Calculated properties

[r²SCAN+rVV10] Cs4LaCe3S8 (space group R-3m, rhombohedral): Vzz(La) = 6.89 ×10²¹ V/m², electric field gradient asymmetry η at the lanthanum nucleus = 0.00, absolute value of the nuclear quadrupole coupling constant of lanthanum = 34.3 MHz, max. NQR freq. (La) = 7.35 MHz
[r²SCAN+U] Na2GaPuBr6 (space group R3, rhombohedral): Vzz(Ga) = 0.57 ×10²¹ V/m², electric field gradient asymmetry η at the gallium nucleus = 0.32, absolute value of the nuclear quadrupole coupling constant of gallium = 2.36 MHz, max. NQR freq. (Ga) = 1.20 MHz
[r²SCAN+rVV10] NaSr2PuTe4 (space group P2/m, monoclinic): Vzz(Na) = 0.117 ×10²¹ V/m², electric field gradient asymmetry η at the sodium nucleus = 0.18, absolute value of the nuclear quadrupole coupling constant of sodium = 0.294 MHz, max. NQR freq. (Na) = 0.148 MHz
[r2SCAN] CaMg2Au4In (space group R-3m): Vzz(Ca) = -0.60 ×10²¹ V/m², electric field gradient asymmetry η at the calcium nucleus = 0.00, absolute value of the nuclear quadrupole coupling constant of calcium = 0.592 MHz, max. NQR freq. (Ca) = 0.127 MHz, Vzz(Mg) = 1.66 ×10²¹ V/m², electric field gradient asymmetry η at the magnesium nucleus = 0.00